Simulation summary

a-HfO2 with a surface OH coverage of 6.7 per nm², trimethylgallium adsorbed on a full inhibitor layer of aniline (bound by aniline + OH* → C6H6N* + H2O; 4.2 per nm²), less one molecule per cell,, cell footprint 1.19 nm² | ωB97M-V//r2SCAN+rVV10 (remark: not checked against measurements; one patch of a glass that a learned potential made) | molecular adsorption energy (negative if bound): -0.77 eV
bare Cu(111), reaction [C4H9S]* + Ru(chd)(CO)3 → [C4H9S]Ru(chd)(CO)2* + CO (Ru(chd)(CO)3 = tricarbonyl(1,3-cyclohexadiene)ruthenium) at a full inhibitor layer of butanethiol (bound by BuSH → C4H9S* + ½ H2; 6.1 per nm²), less one molecule per cell,, 1.48 nm² cell, gas at 10 Pa | transition-state theory on rev-vdW-DF2//r2SCAN+rVV10 (remark: not checked against measurements; from a constrained structure, not a true saddle; the final products' energy is unknown; with estimated vibrations) | log10 of the net rate per site in s⁻¹, ignoring competing reactions (150 °C): -36.6 | log10 of the net rate per site in s⁻¹, ignoring competing reactions (250 °C): -30.0 | log10 of the net rate per site in s⁻¹, ignoring competing reactions (350 °C): -25.4
Ru (0001), bare, dicobalt hexacarbonyl tert-butylacetylene adsorbed on a full inhibitor layer of (dimethylamino)trimethylsilane (bound by SiMe3(NMe2) → SiC5H14N* + ½ H2; 1.9 per nm²), less one molecule per cell,, cell footprint 1.57 nm² | r2SCAN+rVV10 (remark: not checked against measurements) | molecular adsorption energy (negative if bound): -7.68 eV
bare (100) face of TiN, reaction RuCpEt(CO)2 → Ru(C5H5)Et(CO)* + CO* (RuCpEt(CO)2 = dicarbonyl(cyclopentadienyl)(ethyl)ruthenium) at a full inhibitor layer of acetylacetone (enol) (bound by Hacac → C5H7O2* + ½ H2; 3.4 per nm²), 1.78 nm² periodic slab, gas held at 10 Pa | transition-state theory on rev-vdW-DF2//r2SCAN+rVV10 (remark: not checked against measurements; from a constrained structure, not a true saddle; its electronic state is in doubt; the final products' energy is unknown; with estimated vibrations) | log10 of the net rate per site in s⁻¹, ignoring competing reactions (150 °C): -48.2 | log10 of the net rate per site in s⁻¹, ignoring competing reactions (250 °C): -39.4 | log10 of the net rate per site in s⁻¹, ignoring competing reactions (350 °C): -33.4
a-SiO2 (F coverage: 4.1 nm⁻²), reaction F* + Hf(MeCp)2Me(OMe) → OMe* + Hf(MeCp)2MeF (Hf(MeCp)2Me(OMe) = methoxo(methyl)bis(methylcyclopentadienyl)hafnium), 1.45 nm² periodic slab, gas held at 10 Pa | transition-state theory on optB88-vdW//r2SCAN+rVV10 (remark: r2SCAN+rVV10 missed its lab check on sticking probabilities; a higher saddle may lie on the way; an unconfirmed saddle; from a constrained structure, not a true saddle; one patch of a glass that a learned potential made; the adsorbed molecule has a nearly broken bond; the slab has a lower form) | log10 of the rate constant of the reaction from the adsorbed state in s⁻¹ (250 °C): 6.9
W (110), bare, pentakis(dimethylamido)tantalum adsorbed on a full inhibitor layer of butanethiol (bound by BuSH → C4H9S* + ½ H2; 6.1 per nm²), cell footprint 1.48 nm² | r2SCAN+rVV10 | shortest distance from the molecule's H to an inhibitor's H: 2.25 Å | height of the precursor's Ta above the undisturbed layer's top heavy atom: 4.5 Å | net Bader charge of the adsorbed molecule: 0.00 e